Simulation summary

Crystal, Space group, Case, Functional, Remark, Result
Au-Sn compound Au8Sn, I4/mmm, -, LDA, doubtful, mean density of states in a window of roughly ±0.2 eV centred on EF 0.283 states/eV per atom
HfIrSn, F-43m, -, r2SCAN, -, unit-cell edge length a 6.332 Å; theoretical density 12.81 g cm⁻³; average nearest-neighbour interatomic distance 2.742 Å; min. internuclear distance 2.742 Å
U-Hg compound UHg2, P6/mmm, "(11-20) facet, 12.7 Å thick", LDA, -, mean density of states in a window of roughly ±0.2 eV centred on EF 2.122 states/eV per atom; electron spin polarization in an energy window around EF 63.03 %; maximum local spin moment 2.539 μB
Ta4TiWMo10, Cmmm, -, AM05, -, mean density of states in a window of roughly ±0.4 eV centred on EF 0.606 states/eV per atom
Mo-Cr-Fe compound Mo2Cr3Fe, R-3m, "neutral Cr_Fe center, 24-atom supercell", r2SCAN, -, mean density of states in a window of roughly ±0.4 eV centred on EF 1.255 states/eV per atom
F1 I2 La1, -, "Y_La center in a sheet, on 1 of 9 sublattice sites", r2SCAN, -, CBM depth below vacuum 3.68 eV
CuAlSe2 (copper aluminum diselenide), P4_2/m, "(101) facet, 12.5 Å thick", r2SCAN, -, surface energy per unit area 0.39 J/m^2
platinum vanadium molybdenum selenide PtVMoSe6, Cm, "ultrathin sheet, 2-layer stack", rVV10, -, WF 5.55 eV
potassium lithium zinc telluride KLiZnTe2, I-4m2, "neutral V_K center, 25-atom supercell", r2SCAN, -, mean radial displacement of the defect's first coordination shell (positive outward) 0.022 Å; maximum host-atom displacement 0.147 Å
VPd5Au2, I4/mmm, -, PBEsol, -, unit-cell edge length a 3.935 Å; c 15.40 Å; theoretical density 13.61 g cm⁻³; average nearest-neighbour interatomic distance 2.693 Å; min. internuclear distance 2.663 Å
magnesium iron fluoride MgFeF4, C2/c, -, PBEsol, -, θD^el 396.0 K
Ti3Co2Cu, P-3m1, "(10-10) surface, 3.6 Å film", PBEsol, -, surface energy per unit area 2.27 J/m^2